DFT results

Calculations on an O atom (bonded to 1 In and 2 Ga; 2.96 Å from the defect) (the higher in shift of 2 such) at an O vacancy (charge +2; the missing O was bonded to 1 In, 2 Ga and 1 Zn; nearest metals In at 2.4 Å, Ga at 2.5 Å, Zn at 2.7 Å, Ga at 2.8 Å and Zn at 3.2 Å) in amorphous mixed oxide of indium, gallium and zinc in the atomic proportions 1:4:1 with r²SCAN (remark: not checked against measurements; a learned potential made the glass; includes a lasting rearrangement of the glass; without the cell's charged background, about 0.2 eV higher per unit of positive charge; with the core hole its sign may differ) yield an initial-state O 1s core-level shift (CLS) from the mean O binding energy in the defect-free film of 0.05 eV and an O 1s binding energy shift without final-state effects, relative to the same atom in the absence of the defect of 0.13 eV.
With r²SCAN, we obtain for an O atom (bonded to 1 Ga and 3 Zn; 3.50 Å from the defect) at an O vacancy holding two H (charge +2; as one H on metal and a hydroxyl; the missing O was bonded to 1 Ga and 3 Zn; nearest metals Ga at 1.7 Å, Zn at 2.3 Å, Zn at 2.8 Å, Zn at 3.0 Å and Zn at 3.4 Å) in amorphous ternary oxide containing gallium and zinc in a mole ratio of 1 to 2 (remark: not checked against measurements; a learned potential made the glass; without the cell's charged background, about 0.2 eV higher per unit of positive charge; with the core hole its sign may differ) an initial-state O 1s core-level shift (CLS) from the mean O binding energy in the defect-free film of 0.38 eV and an O 1s binding energy shift without final-state effects, relative to the same atom in the absence of the defect of 0.12 eV.
With r²SCAN, we obtain for an O atom (bonded to 1 In and 2 Ga; to 1 In and 3 Ga without the defect; 3.65 Å from the defect) at interstitial H (charge -1; as a hydroxyl; nearest metals Ga at 2.3 Å, Zn at 2.5 Å, In at 2.6 Å, Ga at 3.1 Å and In at 3.1 Å) in amorphous mixed oxide of indium, gallium and zinc in the atomic proportions 2:3:1 (remark: not checked against measurements; a learned potential made the glass; metals trap two of the electrons, and in HSE06 such forms are almost never as stable as charge +1; includes a lasting rearrangement of the glass; without the cell's charged background, about 0.2 eV higher per unit of positive charge; with the core hole its sign may differ) an initial-state O 1s core-level shift (CLS) from the mean O binding energy in the defect-free film of 0.03 eV and an O 1s binding energy shift without final-state effects, relative to the same atom in the absence of the defect of -0.61 eV.
Calculations on an O atom (bonded to 2 In and 1 Ga; 3.10 Å from the defect) at an O vacancy (charge +2; the missing O was bonded to 1 In, 1 Ga and 1 Zn; nearest metals In at 2.3 Å, Zn at 2.7 Å, Zn at 2.7 Å, Ga at 3.2 Å and Ga at 3.4 Å) in amorphous mixed oxide of indium, gallium and zinc in the atomic proportions 4:2:3 with r²SCAN (remark: not checked against measurements; a learned potential made the glass; includes a lasting rearrangement of the glass; without the cell's charged background, about 0.2 eV higher per unit of positive charge; with the core hole its sign may differ) yield an initial-state O 1s core-level shift (CLS) from the mean O binding energy in the defect-free film of 0.03 eV and an O 1s binding energy shift without final-state effects, relative to the same atom in the absence of the defect of -0.18 eV.